{"compound": "CuSY₂", "space_group": "Cmcm", "method": "r²SCAN", "theoretical band gap Eg [eV]": 0.00}
{"compound": "C₂HfTa", "space_group": "R3̄m", "method": "r²SCAN", "bulk modulus B0 [GPa]": 294}